First-principles data

adsorbed BBB on Ru(10$\bar{1}$5)
functional: RPBE//rev-vdW-DF2
remark: the same calculation in rev-vdW-DF2 missed its lab check
reaction energy of formation from gaseous BH$_{3}$ and gaseous H$_{2}$: -4.26 eV

adsorbed Mo(CH$_{3}$NCH$_{2}$) on Mo(111)
functional: optB88-vdW//rev-vdW-DF2
remark: the same calculation in rev-vdW-DF2 missed its lab check
formation energy referenced to solid Mo and gas-phase CH$_{4}$, NH$_{3}$ and H$_{2}$: 1.02 eV

F on O's site in amorphous InGaZnO4, at an O site originally bonded to Zn at 1.97 Å, Ga at 2.01 Å, In at 2.11 Å, In at 2.54 Å, Fermi level at the conduction band minimum, against ½F2 and ½O2
functional: HISS
remark: a learned potential made the glass; not checked against measurements; one site in one model; includes a lasting rearrangement of the glass; a lower form of another sort isn't counted
ΔE$_{f}$ (charge -1): 0.24 eV

SiCl$_{2}$N(CH$_{3}$)$_{2}$(ads) on hex. MoSi$_{2}$(10$\bar{1}$1) (Si-term.)
functional: RPBE//rev-vdW-DF2
remark: the same calculation in rev-vdW-DF2 missed its lab check
ΔE$_{f}$ (references: CH$_{4}$(g), NH$_{3}$(g), SiH$_{4}$(g), HCl(g), H$_{2}$(g)): 0.55 eV

RhCl2 on Rh(211)
functional: optB88-vdW//rev-vdW-DF2
remark: the same calculation in rev-vdW-DF2 missed its lab check
formation energy referenced to solid Rh and gas-phase HCl and H$_{2}$: -2.48 eV

adsorbed BC on Ir(211)
functional: r2SCAN+rVV10//rev-vdW-DF2
remark: the same calculation in rev-vdW-DF2 missed its lab check
formation energy relative to BH$_{3}$(g), CH$_{4}$(g) and H$_{2}$(g): -0.71 eV

Rh(CH$_{3}$)(PF$_{3}$)$_{2}$ adsorbate on the Al/Rh-terminated RhAl(110) facet
functional: optB88-vdW//rev-vdW-DF2
remark: the same calculation in rev-vdW-DF2 missed its lab check
ΔE$_{f}$ (vs. Rh(s), CH$_{4}$(g), HF(g), PH$_{3}$(g), H$_{2}$(g)): -4.59 eV

Mo(C$_{6}$H$_{6}$)(NH$_{3}$) bound to the (001) face of β-Mo$_{2}$N terminated by both molybdenum and nitrogen
functional: optB88-vdW//rev-vdW-DF2
remark: the same calculation in rev-vdW-DF2 missed its lab check; close to its periodic image, so may depend on the cell's size; some starts fell apart, so it may be short-lived
formation energy referenced to solid Mo and gas-phase CH$_{4}$, NH$_{3}$ and H$_{2}$: 4.77 eV